crystal	system	functional	remark	result
CH2CHCH + O → CH2CHC + OH reaction with all species adsorbed on Ir(111)	-	harmonic transition-state theory on r2SCAN+rVV10//rev-vdW-DF2	the same calculation in rev-vdW-DF2 missed its lab check on barriers	log10 of the forward reaction rate per site in s⁻¹ at unit coverages and 200 °C -0.5; log10 of the forward reaction rate per site in s⁻¹ at unit coverages and 300 °C 1.9; log10 of the forward reaction rate per site in s⁻¹ at unit coverages and 400 °C 3.6; log10 of the site-normalized backward rate constant in s⁻¹ at unit coverages, 300 °C 2.2
decomposition of surface-bound MoCl4 to surface-bound MoCl3 and Cl on Mo(110) with 14.3 coadsorbed Zn atoms per nm²	surface cell area 1.12 nm²	harmonic transition-state theory on optB88-vdW//rev-vdW-DF2	the same calculation in rev-vdW-DF2 missed its lab check on clean surfaces' barriers; may be too fast, as any rise to the separated fragments isn't counted	log10 of the forward rate coefficient in s⁻¹ at 200 °C 6.6; log10 of the forward rate coefficient in s⁻¹ at 300 °C 7.7; log10 of the forward rate coefficient in s⁻¹ at 400 °C 8.5; log10 of the reactive sticking probability at 300 °C 0.0
*CH2ICHO → *CH2ICH + *O over Ru(0001)	-	harmonic transition-state theory on optB88-vdW//rev-vdW-DF2	the same calculation in rev-vdW-DF2 missed its lab check on barriers; further bonds break past the saddle	log10 of the forward rate coefficient in s⁻¹ at 200 °C -1.4; log10 of the forward rate coefficient in s⁻¹ at 300 °C 1.2; log10 of the forward rate coefficient in s⁻¹ at 400 °C 3.0; log10 of the site-normalized backward rate constant in s⁻¹ at unit coverages, 300 °C -7.6; log10 of the reactive sticking probability at 300 °C -0.1
the reaction CHOH* → HCO* + H* on Rh(111)	-	harmonic transition-state theory on rev-vdW-DF2	this method missed its lab check on barriers	log10 of the forward rate coefficient in s⁻¹ at 200 °C 9.3; log10 of the forward rate coefficient in s⁻¹ at 300 °C 10.0; log10 of the forward rate coefficient in s⁻¹ at 400 °C 10.5; log10 of the site-normalized backward rate constant in s⁻¹ at unit coverages, 300 °C 4.8
fragmentation of adsorbed CH2NH2 into CH2 and NH2 adspecies on Al-terminated Al3Ti(110)	-	harmonic transition-state theory on optB88-vdW//rev-vdW-DF2	the same calculation in rev-vdW-DF2 missed its lab check on barriers	log10 of the forward rate coefficient in s⁻¹ at 200 °C 1.7; log10 of the forward rate coefficient in s⁻¹ at 300 °C 3.8; log10 of the forward rate coefficient in s⁻¹ at 400 °C 5.3; log10 of the site-normalized backward rate constant in s⁻¹ at unit coverages, 300 °C -4.7
elementary step cyclo[C(O)CCHCHCHCHCHCH]* + O* -> cyclo[C(O)CCCHCHCHCHCH]* + OH* on the Cu(111) surface	-	harmonic transition-state theory on rev-vdW-DF2	this method missed its lab check on barriers	log10 of the forward reaction rate per site in s⁻¹ at unit coverages and 200 °C 2.4; log10 of the forward reaction rate per site in s⁻¹ at unit coverages and 300 °C 4.4; log10 of the forward reaction rate per site in s⁻¹ at unit coverages and 400 °C 5.9; log10 of the site-normalized backward rate constant in s⁻¹ at unit coverages, 300 °C 3.7
the reaction Al(N(CH3)2)F* → AlF* + N(CH3)2* on Al/Rh-terminated RhAl(110)	-	harmonic transition-state theory on rev-vdW-DF2	this method missed its lab check on barriers	log10 of the forward rate coefficient in s⁻¹ at 200 °C 5.9; log10 of the forward rate coefficient in s⁻¹ at 300 °C 7.0; log10 of the forward rate coefficient in s⁻¹ at 400 °C 7.9; log10 of the site-normalized backward rate constant in s⁻¹ at unit coverages, 300 °C 10.6
dissociation of adsorbed SiH3Cl into adsorbed SiH2Cl and H on Mo/Si-terminated tetragonal MoSi2(110)	-	harmonic transition-state theory on r2SCAN+rVV10//rev-vdW-DF2	the same calculation in rev-vdW-DF2 missed its lab check on barriers; it probably has a faster way to split	log10 of the forward rate coefficient in s⁻¹ at 200 °C 12.5; log10 of the forward rate coefficient in s⁻¹ at 300 °C 12.7; log10 of the forward rate coefficient in s⁻¹ at 400 °C 12.8; log10 of the site-normalized backward rate constant in s⁻¹ at unit coverages, 300 °C 13.0; log10 of the reactive sticking probability at 300 °C 0.0